Calculated properties

Crystal; Space group; System; Theory; Result
InZnY3CaSe8; Pmc2_1, no. 26; -; r2SCAN+rVV10; E_form -1.73 eV per atom
Ni5Ir2Al5Si3; R3m; no spin; r²SCAN; average volume per atom 12.6 Å3/atom